Simulation summary

According to r²SCAN+D4, Mg₄P₆Sb₁₂S in I4̄3m, No. 217 has a DOS within ~0.4 eV of EF of 0.301 states/eV per atom.
According to DFT-PBEsol, La₈Se₃O in Cm, No. 8 has a DOS within ~0.4 eV of EF of 1.280 states/eV per atom and a mixing enthalpy with respect to P63mc La₂O and P63mc La₂Se of 32.66 meV per atom.
According to mBEEF, TiPd in P4/mmm has a DOS within ~0.4 eV of EF of 1.170 states/eV per atom.
At the r²SCAN+rVV10+SOC level, Hf4NbMoC6 in C2/m shows a DOS within ~0.4 eV of EF of 0.248 states/eV per atom.